Computed values

Calculations on CaMg₂P₂ (P-3m1) with GGA-PBEsol yield a ΔHf of -1.0 eV/atom.
Calculations on Ta₄Nb₄MnFe (Cmmm) (+0.8% uniaxial strain parallel to [010]) with r2SCAN+SOC yield a near-Fermi-level density of states (DOS, window half-width ≈ 0.2 eV) of 0.685 states/eV per atom and a uniaxial stress (tension positive) of 1.889 GPa.